First-principles data

Task: estimate the DFT-r2SCAN result for CuF8K2 in C2/m.
Answer: electron density of states mass 5.3 m_e, effective density of conduction states at 300 K 3.1e+20 per cm³, distance to the next conduction band of its spin 2.00 eV, distance to the conduction bottom of the other spin 0.53 eV, hole mass 38 m_e and hole density of states mass 19 m_e

Task: estimate the r²SCAN with spin–orbit coupling result for Ba4BiBrTe2 in I4/mmm.
Answer: valence spin splitting 0.00 meV, valence spin splitting coefficient α 0.00 eV Å, conduction spin splitting 0.00 meV and conduction spin splitting coefficient α 0.00 eV Å

Task: estimate the r²SCAN with spin–orbit coupling result for Hf5Mn4Rh in P4/mmm.
Answer: magnetic anisotropy constant -1.02 MJ/m³ and magnetic anisotropy energy -0.53 meV per magnetic atom

Task: estimate the DFT-HSE06 result for KNaTiS3 in Cmcm.
Answer: calculated least direct gap 2.30 eV and calculated band gap with spin-orbit coupling 2.24 eV

Q: What does r²SCAN+rVV10 give for C10H20O4 in P-1?
A: The hole mass (at 5° from b) is 16 m_e and the hole mass (at 5° from the normal to the bc plane) is 22 m_e.

Task: estimate the DFT-r2SCAN result for CoIrMo2 in Pmm2.
Answer: states at the Fermi level per eV per atom of its element (Mo 4d) 0.82, states at the Fermi level per eV per atom of its element (Co 3d) 0.70 and states at the Fermi level per eV per atom of its element (Ir 5d) 0.43

Task: estimate the DFT-r2SCAN result for As2Ni7Sn in I4/mmm.
Answer: net moment 0.00 μB per atom

Task: estimate the DFT-r2SCAN result for As4Ca2Ni3Rh in P-4m2.
Answer: states at the Fermi level per eV per atom of its element (Ca 3d) 0.28, states at the Fermi level per eV per atom of its element (Ni 3d) 0.59, states at the Fermi level per eV per atom of its element (Rh 4d) 0.90, states at the Fermi level per eV per atom of its element (As 4s) 0.059 and states at the Fermi level per eV per atom of its element (As 4p) 0.41

Task: estimate the DFT-r2SCAN result for CoIrY6 in Pmc21.
Answer: log moment slope with log volume 3.91 and hydrostatic bulk modulus 53.6 GPa

Task: estimate the r²SCAN+rVV10 result for Ba2BiGeS5 in Cmc21.
Answer: states at the Fermi level 0.039 per eV per atom

Task: estimate the DFT-r2SCAN result for AuMg2Rh in P4/mmm.
Answer: shear modulus 55.0 GPa, Young's modulus 142 GPa, Poisson ratio 0.29, density 9.13 g/cm³, hydrostatic bulk modulus 114 GPa and universal anisotropy index 1.0

Q: What does DFT-r2SCAN give for Nb2Ta3 in I4/mmm?
A: The nearest neighbours (Ta–Nb) is 2.86 Å.